Simulation summary

Calculations on Sn5SSe3Te (R3m) (-0.75% uniaxial strain along [0001]) with SevenNet-l3i5 (machine-learned potential) yield a lowest zone-centre optic mode frequency (negative when imaginary) of 28.17 cm-1.
With DFT (PBEsol), we obtain for NiIrSrB2 (I-4m2) a K0 of 100 GPa.
With r2SCAN meta-GGA, we obtain for calcite (calcium carbonate) (P = 5 GPa) a calculated band gap of 5.80 eV.
Calculations on Pb3SrS4 (Cmmm) with PET-OMat-S (machine-learned potential) (remark: without LO-TO splitting) yield an ω_max(Γ) of 234 cm-1.
Calculations on HgAcO6I (P312) (-3% (0001) biaxial strain) with HSE06 hybrid DFT yield a calculated band gap of 3.26 eV.
With DFT (PBEsol), we obtain for Lu2In2S (R-3m) a lowest zone-centre optic mode frequency (negative when imaginary) of 47.49 cm-1.
Calculations on AlTlPAs (P-4m2) with SCAN yield a calculated band gap of 0.37 eV.
Calculations on ZnFr2F5 (P4/mmm) (-2% strain applied along the [110] axis) with DFT (PBEsol) yield a calculated band gap of 0.00 eV.
With HSE06 hybrid DFT, we obtain for BiAuCsRb (Ama2) a lowest zone-centre optic mode frequency (negative when imaginary) of 24.51 cm-1.
With HSE06 hybrid DFT, we obtain for In5ZnY (P4/mmm) (remark: without LO-TO splitting) an ω_max(Γ) of 165 cm-1.
Calculations on Zn5GaSn (P4/mmm) with OFR2 yield a V/N of 17.3 Å3/atom.
With PET-OMat-S (machine-learned potential), we obtain for Al2CaTe4 (Cccm) a K0 of 25 GPa.
With r2SCAN meta-GGA, we obtain for Mo6RuCu (Pm-3) a density of states within about 0.2 eV of the Fermi energy of 1.054 states/eV per atom.
Calculations on TaNbMo (I4/mmm) with HSE06 hybrid DFT yield a calculated band gap of 0.00 eV.
Calculations on Al4BP5 (R3m) with SevenNet-0 (machine-learned potential) yield a lowest zone-centre optic mode frequency (negative when imaginary) of 69.44 cm-1.
Calculations on W2Nb2VTaC6 (Amm2) with HSE06 hybrid DFT yield a V/N of 10.4 Å3/atom.